DFT results

- AlBAs2 (C2/m): LDA DOS within ~0.2 eV of E_F 0.110 states/eV per atom
- TaC (P63/mmc): LDA DOS within ~0.2 eV of E_F 0.405 states/eV per atom, mean Fermi velocity ⟨v_F⟩ 6.463 10⁵ m/s
- Bi3Se4 (R-3m), uniaxial strain ε = +1.6% along [1-100]: PBE+D3(BJ) DOS within ~0.2 eV of E_F 0.387 states/eV per atom, uniaxial stress (tension positive) -0.284 GPa
- Sr2HfNbO6 (P4/mmm): r2SCAN DOS within ~0.2 eV of E_F 0.250 states/eV per atom
- ScSbGe2Te2 (P4mm), (001) plane strained biaxially by +1%: PBE (remark: doubtful) DOS within ~0.2 eV of E_F 0.503 states/eV per atom
- PbSiGe2 (Pmm2), ε = +1.6% along [100], all other strain components zero: TPSS DOS within ~0.2 eV of E_F 0.071 states/eV per atom
- Ba2NbTiO6 (P4/mmm): PBEsol DOS within ~0.2 eV of E_F 0.198 states/eV per atom
- GaTa (Cmmm), uniaxial strain ε = +3% along [010]: LDA DOS within ~0.2 eV of E_F 0.425 states/eV per atom, mean Fermi velocity ⟨v_F⟩ 5.502 10⁵ m/s, energy relative to the unstrained structure 7.671 meV/atom, uniaxial stress (tension positive) 5.323 GPa
- TaMoS2Te2 (P-6m2), uniaxial strain ε = -0.8% along [0001]: vdW-DF-cx DOS within ~0.2 eV of E_F 0.786 states/eV per atom, energy relative to the unstrained structure 0.426 meV/atom, uniaxial stress (tension positive) -0.508 GPa
- FeB-type ZrSi: PBE+D2 DOS within ~0.2 eV of E_F 0.266 states/eV per atom
- NiAg (P-6m2): PBEsol (remark: doubtful) DOS within ~0.2 eV of E_F 1.084 states/eV per atom, spin polarisation near the Fermi level -49.61 %, maximum local spin moment 0.278 Bohr magnetons
- Ti2TaMoSi4 (Pmm2), (001) plane strained biaxially by +1.5%: PBE DOS within ~0.2 eV of E_F 0.495 states/eV per atom
- Ba2MnFeO6 (P4/mmm), uniaxial strain ε = -2.4% along [100]: revPBE DOS within ~0.2 eV of E_F 0.306 states/eV per atom, spin polarisation near the Fermi level 62.82 %, maximum local spin moment 3.008 Bohr magnetons
- In3NPAs (P3m1): PBEsol DOS within ~0.2 eV of E_F 0.119 states/eV per atom
- Sc3Ta3Cd2 (P-4m2), (100) plane strained biaxially by +2%: PBEsol DOS within ~0.2 eV of E_F 0.801 states/eV per atom
- VRu2NiSi4 (Pm), on the lattice of HfRu2NiSi4: PBEsol (remark: doubtful: the average over energy may be far from the value at the Fermi level itself, and can even change the other way) DOS within ~0.2 eV of E_F 0.600 states/eV per atom